r2SCAN+rVV10 run on a-HfO₂ (F coverage: 6.7 nm⁻²), tetrakis(dimethylamido)hafnium adsorbed, 1.19 nm² cell (remark: one patch of a glass that a learned potential made; the slab has a lower form) finished: Δμ per cell on adsorption (positive for positive end outward) = 0.87 e Å, zero-point correction to the adsorption energy, ΔE_ZPE = 0.19 eV, harmonic adsorption entropy at 250 °C and 1 bar = -293 J/(mol K)
transition-state theory on r2SCAN+rVV10 run on clean TiN(100), reaction Ru(tmm)(CO)3 → Ru(tmm)(CO)2* + CO* (Ru(tmm)(CO)3 = tricarbonyl(trimethylenemethane)ruthenium) at a full inhibitor layer of 1,2-ethanedithiol (bound by ethanedithiol → C2H5S2* + ½ H2; 3.4 per nm²), less one molecule per cell,, 1.78 nm² cell, gas at 10 Pa (remark: not checked against measurements; from a constrained structure, not a true saddle; its electronic state is in doubt; other bonds change too; the product can fall back, so it assumes a further step that takes 1 s; the reference layer relaxed to a lower form; the top may be a constrained point on the way into the layer; with estimated vibrations) finished: log10 of the site-normalised net rate (s⁻¹) at 150 °C, parallel reactions not considered = -16.5, log10 of the site-normalised net rate (s⁻¹) at 250 °C, parallel reactions not considered = -15.9, log10 of the site-normalised net rate (s⁻¹) at 350 °C, parallel reactions not considered = -15.5